Simulation summary

## Y4N3 in R-3m
r2SCAN+rVV10 results
yttrium 4d density of states at the Fermi energy per eV per yttrium atom: 0.36
nitrogen 2p density of states at the Fermi energy per eV per nitrogen atom: 0.025

## Zr3Ru2Rh in P4/mmm
r2SCAN meta-GGA results
zirconium 4d density of states at the Fermi energy per eV per zirconium atom: 0.44
ruthenium 4d density of states at the Fermi energy per eV per ruthenium atom: 0.40
rhodium 4d density of states at the Fermi energy per eV per rhodium atom: 0.53

## Ti4MnIn3 in P4/mmm
r2SCAN meta-GGA results
titanium 3d density of states at the Fermi energy per eV per titanium atom: 0.95
manganese 3d density of states at the Fermi energy per eV per manganese atom: 0.37
indium 5s density of states at the Fermi energy per eV per indium atom: 0.007
indium 5p density of states at the Fermi energy per eV per indium atom: 0.14

## Rh3Pt4Zn2 in C2/m
r2SCAN meta-GGA results
rhodium 4d density of states at the Fermi energy per eV per rhodium atom: 1.67
platinum 5d density of states at the Fermi energy per eV per platinum atom: 0.82
zinc 3d density of states at the Fermi energy per eV per zinc atom: 0.017

## Ti2WRh9 in R3m
r2SCAN meta-GGA results
titanium 3d density of states at the Fermi energy per eV per titanium atom: 0.49
tungsten 5d density of states at the Fermi energy per eV per tungsten atom: 0.47
rhodium 4d density of states at the Fermi energy per eV per rhodium atom: 0.58

## Sc2Ni3Si2 in Pbam
r2SCAN meta-GGA results
scandium 3d density of states at the Fermi energy per eV per scandium atom: 0.31
nickel 3d density of states at the Fermi energy per eV per nickel atom: 0.27
silicon 3p density of states at the Fermi energy per eV per silicon atom: 0.23

## Ba3InN in C2/m
r2SCAN+rVV10 results
barium 5d density of states at the Fermi energy per eV per barium atom: 0.24
indium 5s density of states at the Fermi energy per eV per indium atom: 0.015
indium 5p density of states at the Fermi energy per eV per indium atom: 1.01
nitrogen 2p density of states at the Fermi energy per eV per nitrogen atom: 0.086

## CuPtTe4 in P2/m
r2SCAN+rVV10 results
copper 3d density of states at the Fermi energy per eV per copper atom: 0.26
platinum 5d density of states at the Fermi energy per eV per platinum atom: 0.25
tellurium 5s density of states at the Fermi energy per eV per tellurium atom: 0.023
tellurium 5p density of states at the Fermi energy per eV per tellurium atom: 0.54

## Co5Pd in C2/m
r2SCAN meta-GGA results
cobalt 3d density of states at the Fermi energy per eV per cobalt atom: 0.75
palladium 4d density of states at the Fermi energy per eV per palladium atom: 0.33

## NaEu2AlP3 in C2/m
r2SCAN meta-GGA results
europium 5d density of states at the Fermi energy per eV per europium atom: 0.079
europium 4f density of states at the Fermi energy per eV per europium atom: 0.97
aluminum 3p density of states at the Fermi energy per eV per aluminum atom: 0.013
phosphorus 3p density of states at the Fermi energy per eV per phosphorus atom: 0.067

## SrZnSb2 in Pnma
r2SCAN+rVV10 results
strontium 4d density of states at the Fermi energy per eV per strontium atom: 0.068
zinc 3d density of states at the Fermi energy per eV per zinc atom: 0.001
antimony 5s density of states at the Fermi energy per eV per antimony atom: 0.001
antimony 5p density of states at the Fermi energy per eV per antimony atom: 0.048

## Y2PtAl3 in P63/mmc
r2SCAN meta-GGA results
yttrium 4d density of states at the Fermi energy per eV per yttrium atom: 1.35
platinum 5d density of states at the Fermi energy per eV per platinum atom: 0.43
aluminum 3p density of states at the Fermi energy per eV per aluminum atom: 0.26

## Sc3CSe2 in C2/m
r2SCAN meta-GGA results
scandium 3d density of states at the Fermi energy per eV per scandium atom: 0.64
carbon 2p density of states at the Fermi energy per eV per carbon atom: 0.050
selenium 4p density of states at the Fermi energy per eV per selenium atom: 0.052

## La8CoAl2 in C2/m
r2SCAN meta-GGA results
lanthanum 5d density of states at the Fermi energy per eV per lanthanum atom: 0.89
lanthanum 4f density of states at the Fermi energy per eV per lanthanum atom: 0.12
cobalt 3d density of states at the Fermi energy per eV per cobalt atom: 0.53
aluminum 3p density of states at the Fermi energy per eV per aluminum atom: 0.27

## MgCu2In2 in Pmmn
r2SCAN meta-GGA results
copper 3d density of states at the Fermi energy per eV per copper atom: 0.065
indium 5s density of states at the Fermi energy per eV per indium atom: 0.061
indium 5p density of states at the Fermi energy per eV per indium atom: 0.41

## gallium sesquitelluride in Cm
r2SCAN+rVV10 results
gallium 4s density of states at the Fermi energy per eV per gallium atom: 0.052
gallium 4p density of states at the Fermi energy per eV per gallium atom: 0.066
tellurium 5s density of states at the Fermi energy per eV per tellurium atom: 0.003
tellurium 5p density of states at the Fermi energy per eV per tellurium atom: 0.31

## LaCu2SiP in I4mm
r2SCAN meta-GGA results
lanthanum 5d density of states at the Fermi energy per eV per lanthanum atom: 0.30
lanthanum 4f density of states at the Fermi energy per eV per lanthanum atom: 0.094
copper 3d density of states at the Fermi energy per eV per copper atom: 0.064
silicon 3p density of states at the Fermi energy per eV per silicon atom: 0.21
phosphorus 3p density of states at the Fermi energy per eV per phosphorus atom: 0.12

## Mg16CrAl12 in R3m
r2SCAN meta-GGA results
chromium 3d density of states at the Fermi energy per eV per chromium atom: 0.44
aluminum 3p density of states at the Fermi energy per eV per aluminum atom: 0.28

## Ba2Sr2Cu in P4/mmm
r2SCAN meta-GGA results
barium 5d density of states at the Fermi energy per eV per barium atom: 1.23
strontium 4d density of states at the Fermi energy per eV per strontium atom: 0.61
copper 3d density of states at the Fermi energy per eV per copper atom: 0.033

## TaVGeC in P63mc
r2SCAN meta-GGA results
tantalum 5d density of states at the Fermi energy per eV per tantalum atom: 0.38
vanadium 3d density of states at the Fermi energy per eV per vanadium atom: 0.80
germanium 4s density of states at the Fermi energy per eV per germanium atom: 0.033
germanium 4p density of states at the Fermi energy per eV per germanium atom: 0.19
carbon 2p density of states at the Fermi energy per eV per carbon atom: 0.086

## V2Ru3Ge in Cmmm
r2SCAN meta-GGA results
vanadium 3d density of states at the Fermi energy per eV per vanadium atom: 0.96
ruthenium 4d density of states at the Fermi energy per eV per ruthenium atom: 0.24
germanium 4s density of states at the Fermi energy per eV per germanium atom: 0.036
germanium 4p density of states at the Fermi energy per eV per germanium atom: 0.038

## MgRh3Ga2 in P-3m1
r2SCAN meta-GGA results
rhodium 4d density of states at the Fermi energy per eV per rhodium atom: 0.31
gallium 4s density of states at the Fermi energy per eV per gallium atom: 0.018
gallium 4p density of states at the Fermi energy per eV per gallium atom: 0.089

## VPd9Zn2 in P4/mmm
r2SCAN meta-GGA results
vanadium 3d density of states at the Fermi energy per eV per vanadium atom: 1.11
palladium 4d density of states at the Fermi energy per eV per palladium atom: 0.85
zinc 3d density of states at the Fermi energy per eV per zinc atom: 0.010

## Cr4MnGa in C2/m
r2SCAN meta-GGA results
chromium 3d density of states at the Fermi energy per eV per chromium atom: 0.68
manganese 3d density of states at the Fermi energy per eV per manganese atom: 0.72
gallium 4s density of states at the Fermi energy per eV per gallium atom: 0.11
gallium 4p density of states at the Fermi energy per eV per gallium atom: 0.35